HSE run on Zr2VSi2Ge [Cmmm, orthorhombic] finished: formation energy = -0.5 eV per atom
r²SCAN run on ScGaN2 [P4mm, tetragonal] finished: formation energy = -1.1 eV per atom
TM run on Zr4N3O [Cmmm, orthorhombic] finished: formation energy = -2.1 eV per atom
PBEsol+SOC run on HfZrAsP [R3m] (remark: doubtful: it includes the strain energy of another functional's geometry) finished: formation energy = -1.3 eV per atom
MS-B86bl run on AlZr6Sn [P-6m2] finished: formation energy = -0.4 eV per atom
revTPSS run on K2InBiI4Br2 [P1, triclinic] (remark: doubtful: it includes the strain energy of another functional's geometry) finished: formation energy = -1.1 eV per atom
PET-MAD-S 1.6 (machine-learned potential) run on LiTaN2 [I-42d, tetragonal] finished: formation energy = -1.2 eV per atom
r²SCAN+D3(BJ)-ATM run on YInSe3 [Pnma, orthorhombic] finished: formation energy = -1.4 eV per atom
PET-OMAD-S (machine-learned potential) run on ZrS2 (zirconium disulphide) [P21/c, monoclinic] finished: formation energy = -1.6 eV per atom [measured: ZrS2 (P-3m1): formation enthalpy -135.3 kcal/mol (298 K)]
r²SCAN+SOC run on Hf2TaZr3N6 [R32, rhombohedral] finished: formation energy = -1.8 eV per atom
GGA-PBEsol run on Li2TaNbSe6 [R3, rhombohedral] finished: formation energy = -0.8 eV per atom
r²SCAN run on SrCuZn2Sn [Imm2] finished: formation energy = -0.3 eV per atom
MACE-MPA-0 (machine-learned potential) run on CrGa2 [P6/mmm, hexagonal] finished: formation energy = 0.1 eV per atom
SCAN run on Ba2IrNiO6 [Fm-3m, cubic] (remark: doubtful: it includes the strain energy of another functional's geometry) finished: formation energy = -2.0 eV per atom
r²SCAN run on BaRhSi3 [I4mm] finished: formation energy = -0.5 eV per atom
GGA-PBEsol run on MgZrCu4 [F-43m] finished: formation energy = -0.2 eV per atom